Simulation summary

Crystal  Symmetry  Theory  Closest Ag–In contact distance [Å]  d_NN(Ag–Ag) [Å]  d_NN(In–In) [Å]  Closest Ba–In contact distance [Å]
Ba2Ag3In5  P-4m2  r2SCAN  2.74  2.80  2.99  3.69